Within DFT (r2SCAN), Sn at the Σ13 (31$\bar{4}$0)[0001] symmetric tilt grain boundary in hcp Ru (one solute atom per 0.83 nm²) (remark: this method missed its lab check) is found to have a segregation energy from a substitutional site in bulk Ru (negative if bound) (most stable site) of -1.17 eV.